Calculated properties

Mn4Y3Ge4 (space group Immm, #71)
functional: PET-OMat-S (machine-learned potential)
shear modulus (VRH average): 55.39 GPa
VRH-averaged elastic modulus E: 135.2 GPa
Poisson's ratio from the Hill-averaged bulk and shear moduli: 0.220
isotropic aggregate V_P: 4.889 km s⁻¹
transverse acoustic velocity v_T in polycrystalline form: 2.929 km s⁻¹
θ_D from elastic constants: 367.0 K

V4N (space group Pm-3m), on the lattice of Mn4N
functional: SevenNet-0 (machine-learned potential)
shear modulus (VRH average): 71.62 GPa
VRH-averaged elastic modulus E: 205.6 GPa
elastic stiffness coefficient c11: 704.0 GPa
elastic stiffness coefficient c12: 444.4 GPa
elastic stiffness coefficient c44: 47.01 GPa
Poisson's ratio from the Hill-averaged bulk and shear moduli: 0.435